Task: estimate the r2SCAN shifted to the HSE06 gap result for Al2KO6P (C2/c).
Answer: onset of direct absorption at 1 per μm 6.87 eV, theoretical onset above band gap 0.36 eV, onset of direct absorption at 10 per μm 8.69 eV, direct absorption at 589 nm 0.00 per μm and efficiency of an ideal solar cell 0.5 μm thick by direct absorption 0.0 %

Q: What does r2SCAN+rVV10 shifted to the HSE06 gap give for Br6Cs2InSc (R-3)?
A: The onset of direct absorption at 1 per μm is 3.16 eV, the theoretical onset above band gap is 0.02 eV, the onset of direct absorption at 10 per μm is 3.39 eV, the direct absorption at 589 nm is 0.00 per μm and the efficiency of an ideal solar cell 0.5 μm thick by direct absorption is 2.9 %.

Task: estimate the r2SCAN shifted to the HSE06 gap result for As2CaCuO7 (P2_1/c).
Answer: onset of direct absorption at 1 per μm 4.43 eV, theoretical onset above band gap 0.00 eV, onset of direct absorption at 10 per μm 4.73 eV, direct absorption at 589 nm 0.00 per μm and efficiency of an ideal solar cell 0.5 μm thick by direct absorption 0.0 %

Task: estimate the r2SCAN+rVV10 shifted to the HSE06 gap result for AcDyRb2Se4 (P2/m) (remark: 4f levels left out).
Answer: onset of direct absorption at 1 per μm 3.23 eV, theoretical onset above band gap 0.31 eV, onset of direct absorption at 10 per μm 3.54 eV, direct absorption at 589 nm 0.00 per μm and efficiency of an ideal solar cell 0.5 μm thick by direct absorption 2.5 %

Task: estimate the r2SCAN shifted to the HSE06 gap+SOC result for Ba4I6O (P6_3mc).
Answer: onset of direct absorption at 1 per μm 4.84 eV, theoretical onset above band gap 0.16 eV, onset of direct absorption at 10 per μm 5.25 eV, direct absorption at 589 nm 0.00 per μm and efficiency of an ideal solar cell 0.5 μm thick by direct absorption 0.0 %

Q: What does r2SCAN shifted to the HSE06 gap give for AgInAs2O7 (C2/c)?
A: The onset of direct absorption at 1 per μm is 3.84 eV, the theoretical onset above band gap is 1.00 eV, the onset of direct absorption at 10 per μm is 5.54 eV, the direct absorption at 589 nm is 0.00 per μm and the efficiency of an ideal solar cell 0.5 μm thick by direct absorption is 1.1 %.

Q: What does r2SCAN shifted to the HSE06 gap give for F4K2O2U (C2/m)?
A: The onset of direct absorption at 1 per μm is 5.96 eV, the theoretical onset above band gap is 0.89 eV, the onset of direct absorption at 10 per μm is 6.43 eV, the direct absorption at 589 nm is 0.00 per μm and the efficiency of an ideal solar cell 0.5 μm thick by direct absorption is 0.0 %.

Q: What does r2SCAN+rVV10 shifted to the HSE06 gap give for C8H10N2O2 (P2_1)?
A: The onset of direct absorption at 1 per μm is 4.95 eV, the theoretical onset above band gap is 0.00 eV, the onset of direct absorption at 10 per μm is 5.06 eV, the direct absorption at 589 nm is 0.00 per μm and the efficiency of an ideal solar cell 0.5 μm thick by direct absorption is 0.0 %.